Simulation summary

LAK on r2SCAN geometries run on a-InGaZnO₄ at a low density of 5.53 g/cm³, O atom (bonded to 1 In, 1 Ga and 1 Zn; 3.52 Å from the defect) at an O vacancy (charge +2; the missing O was bonded to 2 In, 1 Ga and 1 Zn; nearest metals Ga at 2.2 Å, In at 2.3 Å, In at 2.6 Å, Zn at 3.7 Å and Zn at 3.7 Å) (remark: such values missed their lab check; a learned potential made the glass; includes a lasting rearrangement of the glass) finished: nuclear quadrupole coupling constant C_Q of ¹⁷O = -4.78 MHz